wolframite-type ScTaO4 [#13], chromium incorporated on the scandium sublattice, site fraction 1/4 by DD-PBE0 → calculated max. energy gap near E_F 4.774 eV, calculated energy gap between occupied and unoccupied states 4.774 eV, net magnetic moment of the simulation cell (spin only) 3 μB, highest spin moment of any atom 2.620 μB
CdZn5S2Se4 [#156], neutral cadmium on the zinc site (site 4 of 5), 36 atoms/cell by TASK → calculated max. energy gap near E_F 2.729 eV, calculated energy gap between occupied and unoccupied states 2.729 eV
KMnCl3 [I4/mcm], neutral Cl vacancy (2-fold site), 30-atom cell by PBEsol → calculated max. energy gap near E_F 2.041 eV, calculated energy gap between occupied and unoccupied states 0.000 eV
Ga6NP2As3 [#5] by HSE06 → calculated max. energy gap near E_F 1.203 eV, calculated energy gap between occupied and unoccupied states 1.203 eV